Calculated properties

Within G0W0@ωB97X-D3(BJ)//ωB97X-D3(BJ), gaseous Se(NMe2)2 (name: bis(dimethylamido)selenium) (remark: not checked against measurements) is found to have a binding energy of the occupied level numbered 14 from the HOMO, degenerate sets counted once of 20.4 eV, a binding energy of the occupied level numbered 15 from the HOMO, degenerate sets counted once of 22.7 eV, a binding energy of the occupied level numbered 16 from the HOMO, degenerate sets counted once of 23.0 eV, a binding energy of the occupied level numbered 17 from the HOMO, degenerate sets counted once of 27.6 eV and a binding energy of the occupied level numbered 18 from the HOMO, degenerate sets counted once of 28.3 eV.